Calculated properties

- AgCu2Sn [#187], ε_biax = -1.6% in the (0001) plane: r2SCAN strain normal to the (0001) plane 1.414 %
- K6ZnTe4 [#186], ε_biax = -2% in the (0001) plane: PBE strain normal to the (0001) plane 2.085 %
- akimotoite (MgSiO3) [R-3], +3% biaxial strain in the (0001) plane: r2SCAN strain normal to the (0001) plane -1.239 %
- NiNbS4 [#187], ε_biax = +1.2% in the (0001) plane: PBE+D3(BJ) strain normal to the (0001) plane -0.223 %
- AlTiGeN [#187], ε_biax = -2% in the (0001) plane: rev-vdW-DF2 strain normal to the (0001) plane 0.796 %
- ordered W0.5Mo0.5N [#156], ε_biax = +1.5% in the (0001) plane: PBE strain normal to the (0001) plane -0.941 %
- MgNiO2 [R-3m], -2.4% biaxial strain in the (0001) plane: PBEsol strain normal to the (0001) plane 1.981 %
- CoNi4Cu5 [#187], ε_biax = -3% in the (0001) plane: PBEsol strain normal to the (0001) plane 1.865 %
- alpha-tungsten carbide, ε_biax = -1.5% in the (0001) plane: PBEsol strain normal to the (0001) plane 0.592 %
- ordered Sc0.5In0.5N [#166], ε_biax = -3.6% in the (0001) plane: PBEsol strain normal to the (0001) plane 2.092 %
- ordered Mg0.5Zn0.5O [#156], ε_biax = +1.6% in the (0001) plane: PBE strain normal to the (0001) plane -1.739 %
- ordered Ga0.5Al0.5 [#164], ε_biax = +1.2% in the (0001) plane: PBE strain normal to the (0001) plane -0.684 %
- WMo3S8 [P-6m2], -1% biaxial strain in the (0001) plane: PBE+D3(BJ) strain normal to the (0001) plane 0.345 %
- Al2InGaO6 [#146], ε_biax = +2% in the (0001) plane: PBE strain normal to the (0001) plane -1.220 %
- SnReSe4 [#187], ε_biax = +0.8% in the (0001) plane: rev-vdW-DF2 strain normal to the (0001) plane -0.701 %
- Bi3Te2S [#164], ε_biax = -0.8% in the (0001) plane: PBE+D3(BJ) strain normal to the (0001) plane 0.958 %